Calculated properties

Compound	Symmetry	System	Theory	Remark	Overall reaction energy per atom removed [eV]
SnF4(s)	I4/mmm	etch reaction SnF4(s) + 3 Hdmae(g) → SnF(dmae)3(g) + 3 HF(g) (dmae = 2-dimethylaminoethoxide)	HSE06-D3(BJ)//r²SCAN+rVV10	only r2SCAN+rVV10 has a lab check's verdict	1.09
β-ZrF4(100) with one ZrF4 adunit	-	reaction Zr* + 4 F* + HCOOH(g) → ZrF3(HCOO)(g) + HF(g) at the added Zr atom (originally bonded to 6 F), 1.54 nm² surface cell	ωB97M-V//r²SCAN+rVV10	r2SCAN+rVV10 missed its lab check on which materials etch	2.25
CuCl2 surface with (001) orientation	-	reaction Cu* + 2 Cl* + SMe2(g) → Cu vacancy + CuCl2(SMe2)(g) at a top Cu atom (originally bonded to 4 Cl), 1.67 nm² surface cell	RPBE//r²SCAN+rVV10	not checked against measurements; a lower magnetic state may exist; its electronic state is in doubt	0.42
pristine (0001) facet of h-La2O3	-	reaction La* + 3 Htfac(g) → La vacancy holding 3 H + La(tfac)3(g) (tfac = trifluoroacetylacetonate) at a top La atom (originally bonded to 6 O), 1.20 nm² surface cell	ωB97M-V//r²SCAN+rVV10	r2SCAN+rVV10 missed its lab check on which materials etch	-2.27
LaCl3 surface with (10-10) orientation	-	reaction La* + 3 Cl* + PF3(g) → La vacancy + LaCl3(PF3)(g) at a top La atom (originally bonded to 8 Cl), 1.96 nm² surface cell	ωB97M-V//r²SCAN+rVV10	not checked against measurements	5.03
clean (111) surface of Cu2O	-	reaction Cu* + HCl(g) + pyridine(g) → Cu vacancy holding 1 H + CuCl(py)(g) (py = pyridine) at a top Cu atom (originally bonded to 1 O), 1.24 nm² surface cell	rev-vdW-DF2//r²SCAN+rVV10	not checked against measurements; its electronic state is in doubt	-0.73
amorphous-state HfF4	-	reaction Hf* + 4 F* + 4 C2H6(g) → Hf vacancy + Hf(C2H5)4(g) + 4 HF(g) at a top Hf atom (originally bonded to 6 F), 1.39 nm² surface cell	HSE06-D3(BJ)//r²SCAN+rVV10	r2SCAN+rVV10 missed its lab check on which materials etch; one site of one small amorphous model	12.41
five-coordinate site of GaF3(01-12)	-	reaction Ga* + 3 F* + 3 HBr(g) → Ga vacancy + GaBr3(g) + 3 HF(g) at a top Ga atom (originally bonded to 5 F), 2.01 nm² surface cell	RPBE//r²SCAN+rVV10	r2SCAN+rVV10 missed its lab check on which materials etch	0.77
Al2O3(s)	R-3c	etch reaction 1/2 Al2O3(s) + 3 HCl(g) + en(g) → AlCl3(en)(g) + 1.5 H2O(g) (en = ethylenediamine)	RPBE//r²SCAN+rVV10	only r2SCAN+rVV10 has a lab check's verdict	-0.93
α-AlF3(01-12) at its sixfold site	-	reaction Al* + 3 F* + 2 CH3CN(g) → Al vacancy + AlF3(CH3CN)2(g) at a top Al atom (originally bonded to 6 F), 1.92 nm² cell	r²SCAN+rVV10	not checked against measurements	3.80
ScF3(100) at its sixfold site	-	reaction Sc* + 3 F* + CH3OH(g) → Sc vacancy + ScF2(OCH3)(g) + HF(g) at a top Sc atom (originally bonded to 6 F), 1.62 nm² cell	ωB97M-V//r²SCAN+rVV10	r2SCAN+rVV10 missed its lab check on which materials etch; includes a rearrangement of the surface; the vacancy's form may be peculiar to r2SCAN+rVV10	5.07
fluorinated m-ZrO2(-111), F areal density 18.0 × 10¹⁴ cm⁻²	-	reaction Zr* + 4 F* + 4 CH3OH(g) → Zr vacancy + Zr(OCH3)4(g) + 4 HF(g) at a top Zr atom (originally bonded to 6 F; already out on the surface, 6.4 Å from its lattice site), rebuilt surface geometry, in-plane cell area 1.33 nm²	r²SCAN+rVV10	this method missed its lab check on which materials etch; the surface has many rebuilt forms, and lower ones may exist; the surface is metastable, as it has a lower form	4.46
β-ZrF4(-111) slab	-	reaction Zr* + 4 F* + 3 Zn(C2H5)2(g) → Zr vacancy + ZrF(C2H5)3(g) + 3 ZnF(C2H5)(g) at a top Zr atom (originally bonded to 6 F), 1.80 nm² surface cell	HSE06-D3(BJ)//r²SCAN+rVV10	r2SCAN+rVV10 missed its lab check on which materials etch	6.04
CdF2(s)	Fm-3m	etch reaction CdF2(s) + NH3(g) → CdF2(NH3)(g)	rev-vdW-DF2//r²SCAN+rVV10	only r2SCAN+rVV10 has a lab check's verdict	1.81
fluorinated bixbyite Y2O3(111), with 3.1 F per nm²	-	reaction Y* + 3 F* + H2(g) → Y vacancy + YHF2(g) + HF(g) at a top Y atom (originally bonded to 3 O and 3 F), 1.94 nm² cell	ωB97M-V//r²SCAN+rVV10	r2SCAN+rVV10 missed its lab check on which materials etch	11.30
InF3 surface with (01-12) orientation	-	reaction In* + 3 F* + 2 CH3CN(g) → In vacancy + InF3(CH3CN)2(g) at a top In atom (originally bonded to 6 F), 1.17 nm² surface cell	r²SCAN+rVV10	not checked against measurements	3.23